Computed values

We ran rev-vdW-DF2//r2SCAN+rVV10 on (cyclopentadienyl)tris(dimethylamido)hafnium adsorbed on a full inhibitor layer of (dimethylamino)trimethylsilane (bound by SiMe3(NMe2) + H* → SiC3H9* + C2H7N; 2.8 per nm²), less one molecule per cell, on amorphous SiO2 with 4.1 OH per nm² (1.45 nm² cell) (remark: not checked against measurements; one patch of a glass that a learned potential made; the slab has a lower form) and found that its E_ads of the molecule (negative = bound) is -0.70 eV.